First-principles data

Formula	Space group	Case	Method	Remark	Result
AlPdAu6	I4/mmm	at the lattice parameters of MgPdAu6	LDA (VWN)	-	DOS near EF (about ±0.2 eV) 0.304 states/eV per atom
SrNi2As2	I4/mmm	-	PBEsol+SOC	-	DOS near EF (about ±0.2 eV) 0.647 states/eV per atom
rock salt titanium mononitride	Fm-3m	-	HSE	-	DOS near EF (about ±0.2 eV) 0.323 states/eV per atom; average Fermi velocity 9.384 10⁵ m/s
CaAgZnAl2	Imm2	at the lattice parameters of SrAgZnAl2	r²SCAN	-	DOS near EF (about ±0.2 eV) 0.432 states/eV per atom; Drude plasma energy ħω_p averaged over directions 6.053 eV; orientation-averaged ρλ product 11.80 10⁻¹⁶ Ω m²
Ti4ZnPd	Cmmm	-	WC	doubtful: the average over energy may be far from the value at the Fermi level itself, and can even change the other way	DOS near EF (about ±0.2 eV) 0.659 states/eV per atom
TaNbPd2	P4/mmm	-	HSE	-	DOS near EF (about ±0.2 eV) 0.647 states/eV per atom
Sc4Ge2Br3Cl	Cm	-	LDA	-	DOS near EF (about ±0.2 eV) 0.200 states/eV per atom
TaRu2Al	I-4m2	-	r²SCAN+rVV10	-	DOS near EF (about ±0.2 eV) 0.512 states/eV per atom; average Fermi velocity 4.400 10⁵ m/s
Ir2AlSi	Fm-3m	-	HSE	-	DOS near EF (about ±0.2 eV) 0.941 states/eV per atom; average Fermi velocity 2.987 10⁵ m/s
Y3Ge2	R-3m	-	r²SCAN+D3(BJ)	-	DOS near EF (about ±0.2 eV) 1.010 states/eV per atom
Ca2MgPd2	Immm	-	HSE	-	DOS near EF (about ±0.2 eV) 0.349 states/eV per atom
ScRuNiAl	F-43m	-	r²SCAN+rVV10	-	DOS near EF (about ±0.2 eV) 0.229 states/eV per atom; average Fermi velocity 3.866 10⁵ m/s